First-principles data

compound, symmetry, system, method, remark, result
hydroxylated (101) face of α-cristobalite SiO2 with 4.9 OH nm⁻² present as single silanols, -, "band of the Si-O stretch of OH bonded to Si (mixed with the motion of the slab's own bonds; 3 modes per cell) at the reacting site after the step Y-O-H* + HfCl4 → Y-O-HfCl3* + HCl (earlier: YCp3 binds at O-H and loses Cp as CpH, then H2O replaces the grafted group's Cp with OH, releasing CpH (twice)), computational cell 1.6 nm² in area", rev-vdW-DF2, "not checked against measurements; one OH had gained or lost an atom beforehand, which the equation doesn't show; the product may have lower forms", absolute IR intensity A per cell (E-field perpendicular to the surface) 250 km/mol
a single Zn adatom at a close-packed step of Rh(100), -, -, transition-state theory on r2SCAN+rVV10 with PBEsol's prefactor, this method missed its lab check on barriers; the program warned about an electronic state; the slab's magnetism may be an artefact, single-path rate of terrace migration by hopping at 25 °C 13 s⁻¹; single-path rate of terrace migration by hopping at 100 °C 2700 s⁻¹; single-path rate of terrace migration by hopping at 250 °C 1.2e+06 s⁻¹; single-path rate of terrace migration by hopping at 400 °C 3.4e+07 s⁻¹
Ti, P63/mmc, "free-standing 2.9 nm thick (10-11) film, 26 atomic layers, both faces Ti-terminated and cut 0.37 Å above the next layer", RPBE on rescaled r2SCAN geometries, functionals differ widely on its moments, max. site magnetic moment 0.92 Bohr magnetons; algebraically smallest magnetic moment on any atom (largest moment defined as positive) -0.05 Bohr magnetons; sum of local magnetic moments per 26-atom cell 2.62 Bohr magnetons
otherwise clean In0.5Ga0.5As(110), -, "reaction H* + H* → H2(g) (recombinative desorption) at two bonded surface atoms (Ga-H and As-H), 1.46 nm² cell", ωB97M-V//r2SCAN+rVV10, not checked against measurements; one random arrangement of the alloy, reaction energy with products at infinite separation 0.13 eV; pre-desorption reaction energy (to adsorbed products) 0.03 eV; product desorption energy 0.11 eV
Al3Sc, Pm-3m, "randomly placed Ru atoms on Al sites, 5.8 per 100 lattice sites, or 8% of the Al sites, atoms at rest, averaged over directions", LDA + Kubo-Greenwood on PBEsol geometries, -, electrical resistivity in the T → 0 limit 114 μΩ-cm; specific residual resistivity of the defects ρ_0/c 20 μΩ cm per % of sites
interstitial O near SiO2 on polar Al0.25Ga0.75N faces, -, "0.5 Å into the amorphous SiO2 from interface 2, the N face, (000-1), of Al0.25Ga0.75N against SiO2, bonded to 2 Si at charge 0, bonded to 1 Ga + 1 Si at charge -2", HISS, one site in one model; the defect moves or rebonds away from this site; not converged with the cell's size; an unsure charge correction; its depth differs with its charge; the same calculation in HSE06 missed its lab check, "E(0/-2) − E_V, with E_V of Al0.25Ga0.75N 3.03 eV"
C_Si near the SiO2/4H-SiC polar-face interfaces (model 3), -, "3.2 Å into the 4H-SiC from interface 1, the Si face, (0001), of 4H-SiC against SiO2, at a site bonded to 4 C, Fermi level at the VBM of 4H-SiC, against graphite and Si", DFT (r2SCAN), one site in one model; not checked against measurements, formation energy of the +1 charge state 4.36 eV; formation energy of the 0 charge state 4.19 eV; formation energy of the -1 charge state 6.52 eV
the reaction TiF4* → TiF3* + F* on Al-terminated Al3Ti(110) precovered with 7.1 CH3 per nm², -, 1.4 nm² cell, harmonic transition-state theory on rev-vdW-DF2, "this method missed its lab check on clean surfaces' barriers; the layer has a lower arrangement that the search missed; counts from the reactant's rearranged layer; the top may be too high, as its layer is in a higher form than the reactant's; the search may have missed a lower arrangement of the layer; the layer is metastable; may be too fast, as any rise to the separated fragments isn't counted", decadic logarithm of the reactive sticking coefficient at 300 °C in the absence of blocking by the layer -3.7
fluorine substituting for oxygen in amorphous indium gallium zinc oxide (In:Ga:Zn = 5:1:6), -, -, hybrid DFT (HSE06), "a learned potential made the glass; not checked against measurements; some of the neutral vacancies are shallow in r2SCAN, and may ionise in a larger cell", "standard deviation over sites of the Fermi level, counted upwards from the conduction band minimum, at which the ion takes two electrons and parts into a neutral O vacancy and a distant ion (charge +1) 0.28 eV"
hexagonal La2O3, P-3m1, "Si on La's site next to Sr on La's site, charge 0, atom: O with 1 Si at 1.65 Å, 2 La at 2.62 to 2.63 Å and 1 Sr at 2.90 Å, 1.6 Å from the defect", HSE06 ΔSCF on r2SCAN geometries, such values missed their lab check, O 1s XPS chemical shift vs. the equivalent site in the defect-free crystal 1.01 eV; O 1s core-level binding energy shift relative to the average over O sites in the perfect crystal 1.14 eV
Al/Ta(100) (single adatom), -, -, DFT (PBEsol), the same calculation in r2SCAN+rVV10 missed its lab check on metal adatoms, ΔE_ads from the free atom (negative = exothermic) -4.477 eV
Zn/Cu(110) (single adatom), -, -, r2SCAN+rVV10, -, "shortest distance to an Cu atom at the transition state of the lowest-barrier hop 2.32 Å; perpendicular height at the transition state for the most favourable hop, referenced to the clean surface's highest atom 1.13 Å; Bader charge at the saddle point for the most favorable hop 0.19 e; absolute Hirshfeld spin moment of the adatom at the saddle point of the easiest hop 0.00 Bohr magnetons"
the fourth transition state in the aqueous cleavage of the Si-O bond of Si(CH3)(OH)2-OSi(OH)3 (a cluster model of a low-k organosilicate) by HF2⁻ with NH4⁺, -, "3 further explicit waters, etchant at 1 mol/L, its parts already together, associative path; at this point: Si-O breaks", B3LYP-D4/C-PCM, -, length of the Si–O bond to the leaving group 2.294 Å; imag. freq. (abs. value) 113 cm⁻¹
N dangling bond (backed by three Ga) with added OH near the interface of Si3N4 on the polar faces of GaN, -, "N-face GaN(000-1)/Si3N4, interface no. 2, 1.0 Å on the GaN side", hybrid DFT (HSE06), "one site in one model; the site was built around H, so may be tight; a lower structure may be missing; a nearby site is lower; a lower state of another sort isn't counted; its depth differs with its charge; not checked against measurements", "passivation reaction energy (negative if exothermic) exchanging atoms with O2 molecules and H2 molecules at a Fermi level at mid-gap of GaN -1.41 eV; passivation energy ΔE_pass with H2O as precursor and 1/2 H2 as by-product (negative = exothermic), E_F at midgap of GaN 1.21 eV"
"Ru(0001), with a quarter layer of O in hcp hollows (2×2)", -, "C atom (in C8H20N2Si; bonded to 3 H and C; C-C 1.53 Å; one of 5 alike) of reacted SiH2(NHtBu)2 (split into C8H20N2Si (on O and Ru) and 2 × H (on Ru)), coverage 0.57 per nm²", r2SCAN ΔSCF on r2SCAN+rVV10 geometries, not checked against measurements; other products may be lower, "core-level C 1s binding-energy shift (relative to C bonded to 3 H and C in gaseous SiH2(NHtBu)2, after adding the adsorbate-free surface's work function) -0.45 eV; initial-state part of the C 1s shift (relative to C bonded to 3 H and C in gaseous SiH2(NHtBu)2, after adding the adsorbate-free surface's work function) 0.98 eV; final-state (screening) part of the C 1s shift (relative to C bonded to 3 H and C in gaseous SiH2(NHtBu)2, after adding the adsorbate-free surface's work function) -1.43 eV"
B1 MgO, -, "hydrogen-gallium pair (H_i–Ga_Mg), charge +1, spin 1/2, about C4v symmetry, nucleus: Mg with 6 O at 1.93 to 2.12 Å, 2.97 Å from the atom with the most spin", PBEsol on HSE06 geometries, this charge is never the stable one, ²⁵Mg NQCC -6.10 MHz; Voronoi spin population of the atom 0.012 electrons
alpha-NbO2, I41/a, "Si on O's site, on the 16f site with 3 Nb neighbours at a mean 2.04 Å", hybrid DFT (HSE06), this charge state isn't settled, "d_min(Si–O), q = +6 1.67 Å; magnitude of the Si displacement from its lattice site for defect charge +6 1.73 Å; d_min(Si–O), q = +4 1.67 Å; magnitude of the Si displacement from its lattice site for defect charge +4 1.65 Å; d_min(Si–O), q = +1 1.73 Å; magnitude of the Si displacement from its lattice site for defect charge +1 1.51 Å"
amorphous-phase Ga2O3, -, "Ga atom (bonded to 5 O at 1.81 to 2.14 Å), pristine, quenched model 8", r2SCAN with semicore states, such values missed their lab check; a learned potential made the glass, ⁷¹Ga quadrupolar coupling constant C_Q 22.9 MHz
4H-SiC, P63mc, "B on C's site next to P on C's site, 4H polytype, charge 0, on the C site with 4 Si at 1.89 Å and the C site with 4 Si at 1.88 to 1.90 Å, atom: Si with 2 C at 1.86 to 1.87 Å, 1 B at 1.89 Å and 1 P at 2.15 Å, 1.9 Å from the defect", PBEsol ΔSCF on r2SCAN geometries, such values missed their lab check; the frozen core may make Si's shifts 10 to 20% too large, Si 2p XPS chemical shift vs. the equivalent site in the defect-free crystal -0.73 eV; Si 2p core-level binding energy shift relative to the average over Si sites in the perfect crystal -0.75 eV
TiSi, Pnma, "Y migration by the vacancy mechanism, on Ti's site, paired with a vacancy of Ti, axes b < c < a", optB86b-vdW on r2SCAN geometries, not checked against measurements, solute–vacancy binding enthalpy at 0 K (positive when the pair is bound) 0.09 eV
ScAl, Pm-3m, -, optB86b-vdW on r2SCAN geometries, -, heat of formation -0.48 eV per atom
Si-I, -, "oxygen-aluminum pair (O_i–Al_Si), total magnetization (μB): 1 for q = 0, 0 for q = -1", HISS, one charge is never the lowest (negative U); such values missed their lab check, "1D effective phonon energy ħΩ, charge 0, 0/-1 CCD 25 meV; relaxation energy in charge state -1, from the equilibrium geometry of charge state 0 0.36 eV; Huang–Rhys factor for lattice relaxation after the charge-state change 0 → -1, evaluated in charge state -1 11; 1D effective phonon energy ħΩ, charge -1, 0/-1 CCD 32 meV; spectral width of the emission at T = 0 K (e⁻ capture, initial q = 0) 0.24 eV"
gas-phase reaction e + InCl2(NC4H8) → InCl(NC4H8) + Cl⁺ + 2e, -, ligand: pyrrolidino, CCSD(T)//ωB97X-D3(BJ), not checked against measurements, minimum energy thermochemically required for the reaction at 0 K 16.58 eV
Mo2C, "Pbcn, no. 60", "interstitial platinum diffusion, cell edges ordered a < c < b", DFT (r2SCAN), -, "Q_Bader(Pt), lowest-energy state -0.86 e; Pt magnetic moment in the lowest-energy configuration 0 Bohr magnetons; ΔV_rel (ground state) 18.9 Å³; shortest Pt-C distance in the lowest-energy state 2.30 Å; shortest Pt-Mo distance in the lowest-energy state 2.35 Å"